Computed values

DFT-r2SCAN predicts that Sc-doped Cu Σ5 (310)[001] symmetric tilt grain boundary (fcc) (one solute per 0.81 nm² of boundary area) (remark: not checked against measurements) has a FS segregation energy with the solute in its most stable site on either fracture surface, substitutional site in bulk Cu as zero (negative = bound) of -0.71 eV.